formula, space group, system, method, remark, result
β-gallium(III) oxide, C2/m, "substitutional Mg on the Ga site, most stable geometry for each charge state", DD-r2SCAN, the supercell may bias an open shell's anisotropy; not checked against measurements, "lowest of the three principal elastic dipole components, charge +1, Fermi level pinned to the VBM (positive = lattice dilation) 4.3 eV; P2 (principal elastic dipole components ordered P1 ≤ P2 ≤ P3, positive = expansive), q = +1, EF = E_VBM 7.3 eV; largest principal value of the elastic dipole tensor in charge state +1 with the Fermi level at the VBM (positive for lattice expansion) 8.6 eV"
amorphous In-Ga-Zn-O (In:Ga:Zn = 4:2:3), -, "O atom (neighbours Ga at 1.81 Å (which has 4 O), Zn at 1.92 Å (4 O), In at 2.23 Å (5 O); 3.45 Å from the defect) at an O vacancy (charge 0; the missing O was bonded to 2 In and 2 Zn; nearest metals In at 1.7 Å, In at 2.2 Å, Zn at 2.2 Å, Zn at 2.6 Å and In at 3.4 Å), 1 eV line broadening, absolute energy scale set by the measured peak of ZnO", LAK with a full core hole on r2SCAN geometries, such values missed their lab check; a learned potential made the glass, "O K-edge absorption onset at a cross section of 0.25 Mb 531.66 eV; O K-edge XAS intensity-weighted average energy (IWAE, 528–548 eV) 538.48 eV; O K-edge NEXAFS peak position (1st of 3) 535.8 eV; O K-edge photoabsorption peak location (no. 2 of 3) 543.0 eV; O K-edge XAS peak energy E_peak (3rd of 3) 545.9 eV"